DFT results

According to PET-OMat-S (machine-learned potential), Ga$_5$N$_2$As$_3$ [No. 44] (at 3 GPa) has a volume per atom of 17.6 Å³ per atom.